Calculated properties

crystal; symmetry; theory; result
AgSeO3; C2/m; r²SCAN+rVV10; "electron mass within layers 1.4 m_e; electron density of states mass 2.4 m_e; effective density of conduction states at 300 K 9.2e+19 per cm³; distance to the next conduction band of its spin 0.16 eV; hole mass 3.4 m_e; hole mass within layers 6.9 m_e"
LiGa(NH2)4; P21/c; r²SCAN+rVV10; "electron mass within layers 0.46 m_e; electron density of states mass 0.46 m_e; effective density of conduction states at 300 K 7.9e+18 per cm³; distance to the next conduction band 0.90 eV; hole mass 3.0 m_e; hole mass within layers 2.0 m_e"